DFT results

reaction Ru(dmbd)(CO)3* → Ru(CH3C(CH)C(CH2)CH3)(CO)3* + H* on Ru(0001) precovered with 7.5 H per nm², 1.59 nm² cell, dmbd: 2,3-dimethylbutadiene; harmonic transition-state theory on RPBE//rev-vdW-DF2 (remark: DFT didn't follow the whole path; may be too fast, as any rise to the separated fragments isn't counted); log10 of the reaction probability per collision from the gas (300 °C, if the layer doesn't block it) -6.8
SiH4(ads) → SiH3(ads) + H(ads) on Mo(110) at a (CH3)3CN precoverage of 1.7 nm⁻², in-plane cell area 1.75 nm²; harmonic transition-state theory on rev-vdW-DF2 (remark: this method missed its lab check on clean surfaces' barriers; no saddle was found on the path); log10 of the reaction probability per collision from the gas (300 °C, if the layer doesn't block it) 0.0